compound	symmetry	case	theory	remark	result
hydroxylated α-cristobalite SiO₂(101) with 4.9 single silanols per nm²	-	etch step (*NH)(*O)2SiF + HF(g) + NH3(g) → (*O)2SiF2···*NH2 + NH3(g) (HF adding across the Si-N back bond, with NH3 as the proton's relay; NH in place of one of the site's O neighbours), 1.63 nm² surface cell	ωB97M-V//r2SCAN+rVV10 with a CCSD(T) cluster correction	not checked against measurements	ΔEr from isolated reactants to desorbed products -0.44 eV; reaction energy to the adsorbed products, referenced to the separated reactants, excluding desorption -1.00 eV; energy change on desorption of the gaseous product 0.56 eV
gaseous AlMe(OtBu)	-	name: (tert-butoxo)(methyl)aluminium	binary-encounter-Bethe (BEB) theory on G0W0 levels//ωB97X-D3(BJ)	not checked against measurements	total EI cross section (50 eV) 19.2 Å²; total EI cross section (70 eV) 20.1 Å²; total EI cross section (100 eV) 19.4 Å²; total EI cross section (200 eV) 15.2 Å²; total EI cross section (500 eV) 8.81 Å²; total EI cross section (1000 eV) 5.32 Å²
bare Pt(111) surface	-	ordered monolayer of the sulfonic acid C18H38O3S (R-SO3H → RSO3* + ½ H2, R = octadecyl), molecular coverage 5 nm⁻², 1 per periodic cell	r2SCAN+rVV10 on rev-vdW-DF2 geometries	not checked against measurements	Φ_bare 5.84 eV
cubic titanium nitride(1 1 3) surface	Fm-3m	unreconstructed step, vicinal (111) with Ti-terminated terraces, lowest-energy edge in PBEsol at midway chemical potentials, least-coordinated atom N (3 neighbours), 1.3 extra N atoms per period compared with bulk and terraces	GGA-PBEsol	not checked against measurements	E_surf (chemical potentials midway between the pure elements' limits) 2.63 J/m2
SiH(CH₃)₂-OSiH₃ cluster (model of a silylated oxide or low-k film) undergoing Si-O bond scission by water with H₃PO₄ assistance in aqueous solution	-	extra explicit waters: 3, etchant: 1 M, mechanism: associative	ωB97M-V/C-PCM//B3LYP-D4	this method missed its lab check	free energy of the pre-reaction complex with respect to the isolated reactants at 25 °C 26.7 kJ mol⁻¹; G(TS1) − ΣG(isolated reactants) at 25 °C (Si–O bond formation and 2 H transfers) 106.5 kJ mol⁻¹; Gibbs free energy of the intermediate (adduct) relative to the separated reactants at 25 °C 102.4 kJ mol⁻¹; Gibbs free energy of the product complex relative to the separated reactants at 25 °C 38.2 kJ mol⁻¹
Si(100)-(2×1), with one Br on each dimer atom, after replacing 3.4 Br per nm² by F	-	1.18 nm² cell	RPBE//r2SCAN+rVV10	r2SCAN+rVV10 missed its lab check on level shifts	vacuum-level shift ΔE_vac from the unmodified surface, with the slab-interior potential as reference 0.33 eV
amorphous In-Ga-Zn oxide (In:Ga:Zn = 2:1:2)	-	O atom (bonded to 2 In and 1 Zn; to 2 In, 1 Ga and 1 Zn without the defect; 2.93 Å from the defect) at an O vacancy (charge 0; the missing O was bonded to 2 Ga and 1 Zn; nearest metals Ga at 1.3 Å, Zn at 1.9 Å, Ga at 2.7 Å, Zn at 2.8 Å and In at 3.4 Å)	r2SCAN meta-GGA	not checked against measurements; a learned potential made the glass; includes a lasting rearrangement of the glass; with the core hole its sign may differ	initial-state O 1s binding energy relative to the average for oxygen in the defect-free film -0.93 eV; initial-state oxygen 1s core-electron binding energy minus that of the same atom without the defect -0.74 eV
Si₃Ge (space group P-4m2) in which Cd replaces 2.08% of the Si atoms (7.5×10²⁰ cm⁻³)	-	ordered alloy, charge-neutral dopants repeated periodically, Si_2Ge_2-coordinated site, cell at the pristine-host r2SCAN lattice, site symmetry mm2 (C2v), spin-orbit omitted	LAK on r2SCAN geometries	not checked against measurements; another form is close in energy, and other methods may prefer it; its carriers are neither clearly free nor bound; the valence band edge is ill-defined	doping-induced energy shift of the lowest VBM sublevel, minority spin -0.591 eV; minority-spin spectral weight of the lowest level of the split valence band edge 14 %; ΔE on doping, 2nd-lowest split VBM level (minority spin) -0.395 eV; minority-spin spectral weight of the second-lowest VBM sublevel 24 %; doping-induced shift of the third-lowest split valence-band-edge level in the minority-spin channel 0.345 eV; spectral weight of the third-lowest level into which the valence band edge splits, minority spin 35 %
bimolecular oxidative-addition reaction between IrH(PF₃)₃(g) and CH₃OH(g) producing IrH₂(CH₃O)(PF₃)₃(g)	-	-	ωB97M-V//ωB97X-D3(BJ)	this method missed its lab check on transition metals' reaction enthalpies; a species has a lower, rearranged form; strong spin-orbit coupling is left out; a species is a high-lying triplet, not what would really form	ΔH_rxn at 298 K 261.9 kJ mol⁻¹; Gibbs free energy of reaction at 100 °C and 1 bar 316.5 kJ mol⁻¹; Gibbs free energy of reaction at 200 °C and 1 bar 332.0 kJ mol⁻¹; Gibbs free energy of reaction at 300 °C and 1 bar 347.3 kJ mol⁻¹; Gibbs free energy of reaction at 400 °C and 1 bar 362.4 kJ mol⁻¹
amorphous In-Zn oxide (In:Zn = 5:1)	-	O atom (bonded to 4 In at 2.08 to 2.20 Å), defect-free, quenched sample 3	r2SCAN with semicore states	such values missed their lab check; a learned potential made the glass	¹⁷O quadrupole coupling C_Q (eQV_zz/h) 2.04 MHz
single Mo adatom at an A step (with a square microfacet) of Ag(111)	-	-	transition-state theory on PBEsol with r2SCAN+rVV10's prefactor	the same calculation in r2SCAN+rVV10 missed its lab check on barriers; the adatom is metastable, as it's lower once it enters or rearranges the surface	rate constant k(25 °C) per path for hops along the step's lower edge 1.5e+06 s⁻¹; rate constant k(100 °C) per path for hops along the step's lower edge 2.7e+07 s⁻¹; rate constant k(250 °C) per path for hops along the step's lower edge 7.1e+08 s⁻¹; rate constant k(400 °C) per path for hops along the step's lower edge 4.4e+09 s⁻¹
hexagonal niobium diboride	P6/mmm	chlorine at an interstitial site, most favorable position, Cl 1-fold coordinated by B	r2SCAN meta-GGA	the real crystal is probably full of vacancies, unlike this ideal one; rough, from a coarse k-mesh	relaxation volume 24.3 Å^3
CH₃Cl on (110)-oriented tetragonal MoSi₂ with a mixed Mo/Si terminating layer	-	-	detailed balance with unit sticking on optB88-vdW//rev-vdW-DF2	the same calculation in rev-vdW-DF2 missed its lab check on binding energies	log10 of the desorption rate constant in s⁻¹ at 200 °C 7.8; log10 of the desorption rate constant in s⁻¹ at 300 °C 9.0; log10 of the desorption rate constant in s⁻¹ at 400 °C 9.9
monoclinic hafnium oxide	P2₁/c	complex formed by magnesium on the hafnium site and sulfur on the oxygen site, O site (3 × Hf, 2.04–2.14 Å), q = -2	r2SCAN meta-GGA	such values missed their lab check, which had only other elements; the frozen core may make Hf's shifts 10 to 20% too large	Hf 4f ΔBE (initial state, defective minus perfect crystal, 2-atom average at 3.1 Å from the defect center) -0.46 eV; initial-state chemical shift of the hafnium 4f binding energy for one atom 3.2 Å from the centre of the defect, referenced to the perfect lattice -0.45 eV; initial-state chemical shift of the hafnium 4f binding energy for one atom 3.4 Å from the centre of the defect, referenced to the perfect lattice -0.43 eV; initial-state chemical shift of the hafnium 4f binding energy for one atom 3.9 Å from the centre of the defect, referenced to the perfect lattice -0.53 eV
SiBr₂CH₃* → CH₃* + SiBr₂* on W(110)	-	-	RPBE//rev-vdW-DF2	the barrier may be far too high, as the path may not begin at the reactant's lowest pose; only an estimate, as no saddle converged; a reactant or product has no intact minimum; further bonds break past the saddle	activation energy (Ea) relative to the adsorbed reactant state 1.86 eV
TiSi2	Fddd	interstitial I, most stable site, I takes a site of Si and pushes that atom out, I next to 5 Ti and 10 Si, host Si displaced off the lattice sites	r2SCAN meta-GGA	-	I vibrational energy ħω (lowest of three modes, frozen host lattice) 19 meV; second-lowest of the three local vibrational mode energies of I (host atoms fixed) 21 meV; vibrational quantum hν of I in a rigid host (stiffest of three modes) 23 meV
W substituting for Si near the interface between Si₄O₅N₂ and Si(001)	-	a-Si₄O₅N₂ side, 1.4 Å from interface 2, local coordination 1 N + 3 O	HSE06 hybrid DFT	one site in one model; includes a wider rearrangement of the stack; this method missed its lab check	U_eff = E(q+1) + E(q−1) − 2E(q) at q = +1 1.30 eV
gas-phase dissociation LaCl2(OEt) → LaCl2 + OEt	-	-	CCSD(T)//ωB97X-D3(BJ)	not checked against measurements; a structure keeps a stray imaginary mode	ΔE_diss(0 K) 5.08 eV
cubic zirconium nitride	Fm-3m	relaxed [111] tensile loading at a fixed hydrostatic pressure of 4 GPa, with the pressurized crystal as the stress and strain reference	r2SCAN meta-GGA	-	true tensile stress σ at ε = 1% 3.35 GPa; true tensile stress σ at ε = 2.5% 8.41 GPa; true tensile stress σ at ε = 5% 16.7 GPa; true tensile stress σ at ε = 7.5% 25.0 GPa; true tensile stress σ at ε = 10% 33.4 GPa; true tensile stress σ at ε = 12.5% 41.4 GPa
O-vacancy–2H complex near the interface of a HfO₂ overlayer on Si(001)	-	1.1 Å deep in a-HfO₂ from interface 1 (top (001) surface of Si)	r2SCAN meta-GGA	one site in one model; not checked against measurements	E_bind(2 H) referenced to free atoms, positive for binding, q = 0 for both initial and final states 4.78 eV; energy gained on binding 2 isolated hydrogen atoms, Fermi level at the VBM of Si 6.09 eV; binding energy relative to 2 free H atoms (positive if bound), Fermi level at mid-gap of Si 5.33 eV; Eb relative to 2 isolated H atoms (Eb > 0 if bound), EF at the conduction band minimum of Si 4.78 eV
Si₃H₈(ads) → SiH₃SiH₂SiH₂(ads) + H(ads) on Me-amd-precovered (1.9 nm⁻²) Ni/Si-terminated NiSi(111)	-	1.54 nm² cell, Me-amd: N,N'-dimethylacetamidinate	RPBE//rev-vdW-DF2	the layer rearranges into a higher form than its reference, and a lower one may exist; an adsorbed state may be short-lived; it may split as it lands; the search may have missed a lower arrangement of the layer; the saddle is mainly another motion than the bond's breaking; a reactant or product has no intact minimum; the reactant is unbound in this method, so this means little	activation energy (Ea) relative to the adsorbed reactant state 0.33 eV
aqueous [Ca(C2H3O2)(OH)(H2O)4]	-	distorted capped octahedral, singlet, ligand bound by 2 carboxyl O; ligand, in any protonation state: acetate	B3LYP-D4/C-PCM with no outer waters	-	harmonic wavenumber of the highest-frequency mode 3855 cm^-1
dissociation of adsorbed Al(CH₃)₃Br into adsorbed Al(CH₃)₃ and Br on the C-covered, Al-terminated Al₃Ta(110) surface (8.6 C nm⁻²)	-	surface cell area 1.4 nm²	rev-vdW-DF2	this method missed its lab check on clean surfaces' barriers; the surface itself rearranges; the layer rearranges into a lower form than its reference; the layer has a lower arrangement that the search missed; counts from the reactant's rearranged layer; may include a further rebuilding of the surface	activation energy (Ea) relative to the adsorbed reactant state 0.64 eV
S at the Σ5 symmetric tilt grain boundary on the (310) plane with [001] tilt axis in fcc Au	-	solute on the Au site 0.8 Å away from the interface plane, boundary area of 0.54 nm² per solute atom	r2SCAN meta-GGA	this method missed its lab check	E_seg vs. substitutional solute in bulk Au (E_seg < 0: segregation favored) -0.62 eV
indiffusion of atomic chlorine at the silicon/titanium-terminated Ti₅Si₃(0001) surface	-	2.1 × 10¹⁴ Cl atoms/cm², migration from the most favorable site no deeper than 2.15 Å to the most favorable one 2.15–4.3 Å deep	RPBE on rescaled rev-vdW-DF2 geometries	not checked against measurements; run without spin, though it may be magnetic	overall activation energy (no ZPE) 2.81 eV
gas-phase loss of pyridine from Fe(CO)₃(py)	-	py: pyridine	ωB97M-V//ωB97X-D3(BJ)	not checked against measurements	ΔE_diss(0 K) 1.31 eV
diamond-cubic Ge	Fd-3m	Al on Ge's site next to Al on Ge's site, net spin 1 μB at charge -1 and 0 μB at charge -2	HSE06 hybrid DFT	the pair isn't bound at some charges	(-/2-) CTL above the VBM 0.33 eV; (-/2-) CTL below the CBM 0.46 eV
amorphous-phase Al₃O₃N	-	one triplet O2 molecule, at one cell's bottleneck, in a ring of 5 Al and 5 O atoms, centred 1.22 Å from the nearest atom of the undisturbed glass, closest contact O to O 1.98 Å	PBE0-D3(BJ) on r2SCAN+rVV10 geometries	not checked against measurements; a learned potential made the glass; bonds of the glass change; the search can miss sites where the gas takes an electron or reacts; for the intact gas, which may also react with the glass; the gas is partly an ion, which semilocal DFT favours; some of the gas's spin passes to the glass; a lower path may be missing	gas permeation barrier, taken as the maximum insertion energy along the easiest path through the glass with respect to the free gas 5.58 eV; overall diffusion barrier along the optimal minimum-energy path (MEP) through the glass, referenced to the lowest-energy site 4.18 eV
hydroxylated α-Al₂O₃(0001) surface with 15.3 bridging OH groups per nm²	-	O atom (in CH3AlClO3; bonded to 2 O; accepting an H bond from O) of the adsorbed product of the step O-AlMeCl* + O3 → O-AlCl(OOOMe)* (earlier: AlMe2Cl monomer binds at O-H and loses Me as CH4), surface coverage 0.73 nm⁻²	r2SCAN ΔSCF on r2SCAN+rVV10 geometries	its lab check passed, but had no case like this; the product may have lower forms; less sure, as electrons probably drifted into a level that the hole pulls down	O 1s core ionization energy (relative to the vacuum level of the surface with no adsorbate, calibrated using one experimental peak) 538.71 eV; XPS chemical shift of O 1s from the substrate component 4.47 eV; O 1s final-state shift vs. the substrate line 0.04 eV
monoclinic zirconia	P2₁/c	complex formed by silicon on the zirconium site and tantalum on the zirconium site, charge -1, C1 symmetry, atom: the defect's Si, with 3 O as neighbours	PBEsol at r2SCAN's lattice	-	highest local vibrational mode (LVM) frequency with only this atom allowed to move 420 cm^-1
aluminum fluoride	-	F PKA, 176-atom α-AlF₃ supercell at 0 K, 2-fold Al-coordinated recoil atom, v ∥ [0.86 0.14 -1 0.32], 29° to the nearest bond, b = 0.9 Å for the Al atom 1.6 Å ahead, one trajectory, T_recoil = 29.7 eV	r2SCAN molecular dynamics	-	PE at 3.24 fs, referenced to the perfect lattice 3.93 eV; PE at 4.55 fs, referenced to the perfect lattice 8.18 eV; PE at 5.93 fs, referenced to the perfect lattice 11.18 eV; PE at 9.13 fs, referenced to the perfect lattice 9.78 eV; PE at 14.03 fs, referenced to the perfect lattice 11.66 eV; PE at 20.87 fs, referenced to the perfect lattice 13.31 eV
Al_Mg-doped MgZnO₂ (Pmc21) at 6.25% site fraction, 1.3×10²¹ Al/cm³	-	ordered alloy phase, periodic dopants in the neutral charge state, undoped r2SCAN lattice vectors, spin-orbit effects omitted	TASK on r2SCAN geometries	not checked against measurements	valence-band shift ΔEv relative to the undoped crystal, aligned at the host cores -0.046 eV; retained spectral weight at the valence band maximum (VBM) 94 %; percentage contribution of aluminum to the valence band maximum (VBM) 0.1 %; change in CBM energy due to doping, with the host atom cores as reference -0.169 eV; spectral weight PKm(k) of the conduction band edge state 99 %; fraction of the conduction band edge state on aluminum 1.1 %